{"formula": "the first transition state in the aqueous cleavage of the Si-N bond of Si(OH)3-NH2 (a cluster model of silicon nitride) by HF2⁻", "case": "1 further explicit water, etchant at 1 mol/L, associative path; at this point: Si-F forms and H transfer", "xc": "B3LYP-D4/C-PCM", "Si-N distance (bond to the leaving group) [Å]": 1.727, "magnitude of the imaginary frequency [cm-1]": 166, "Si-F distance (forming bond) [Å]": 2.203, "angle between the forming bond and the bond to the leaving group [degrees]": 81}
{"formula": "first transition state of the Si-N bond-breaking wet-etch reaction between aqueous H3PO4 and SiF3-NHSiF3 (SiN_x cluster model)", "case": "3 further explicit waters, etchant at 1 mol/L, associative path; at this point: Si-O forms and 2 H transfers", "xc": "B3LYP-D4/C-PCM", "Si-N distance (bond to the leaving group) [Å]": 1.691, "magnitude of the imaginary frequency [cm-1]": 490, "Si-O distance (forming bond) [Å]": 2.572, "angle between the forming bond and the bond to the leaving group [degrees]": 76}